{"formula": "Cu3RhN", "sg": "Pm-3m", "xc": "LDA", "remark": "doubtful", "D(E) averaged from about 0.4 eV below to about 0.4 eV above EF [states/eV per atom]": 0.654}
{"formula": "hcp Al", "xc": "PBE", "D(E) averaged from about 0.4 eV below to about 0.4 eV above EF [states/eV per atom]": 0.425}
{"formula": "Ga2Al2Ba", "sg": "#139", "case": "superlattice period 1 + 1", "xc": "PBEsol", "D(E) averaged from about 0.4 eV below to about 0.4 eV above EF [states/eV per atom]": 0.299}
{"formula": "hcp Hf", "sg": "#194", "xc": "PBEsol", "D(E) averaged from about 0.4 eV below to about 0.4 eV above EF [states/eV per atom]": 0.922}
{"formula": "MoHfN2", "sg": "#187", "xc": "PBEsol", "D(E) averaged from about 0.4 eV below to about 0.4 eV above EF [states/eV per atom]": 0.541}
{"formula": "GaSrSi", "sg": "#51", "case": "superlattice period 1 + 1", "xc": "r²SCAN+rVV10", "D(E) averaged from about 0.4 eV below to about 0.4 eV above EF [states/eV per atom]": 0.405}
{"formula": "Nb2CO", "sg": "#166", "xc": "r2SCAN", "D(E) averaged from about 0.4 eV below to about 0.4 eV above EF [states/eV per atom]": 0.298}
{"formula": "FeCo2BSn", "sg": "#123", "xc": "LDA", "D(E) averaged from about 0.4 eV below to about 0.4 eV above EF [states/eV per atom]": 0.852, "spin polarization near EF [%]": -11.74, "largest on-site spin moment [Bohr magnetons]": 0.219}
{"formula": "Sn2CuCoAg4", "sg": "#6", "case": "superlattice period 1 + 1", "xc": "r2SCAN", "D(E) averaged from about 0.4 eV below to about 0.4 eV above EF [states/eV per atom]": 0.358, "spin polarization near EF [%]": -17.40, "largest on-site spin moment [Bohr magnetons]": 1.534}
{"formula": "SnTaSe4", "sg": "#10", "xc": "LDA", "D(E) averaged from about 0.4 eV below to about 0.4 eV above EF [states/eV per atom]": 0.379}
{"formula": "ordered Mo0.5W0.5SiC2", "sg": "#156", "case": "superlattice period 1 + 1", "xc": "PBEsol", "D(E) averaged from about 0.4 eV below to about 0.4 eV above EF [states/eV per atom]": 0.418}
{"formula": "SnPbSi2CGe3", "sg": "Pmm2", "case": "1 + 1 superlattice", "xc": "r2SCAN", "D(E) averaged from about 0.4 eV below to about 0.4 eV above EF [states/eV per atom]": 0.283}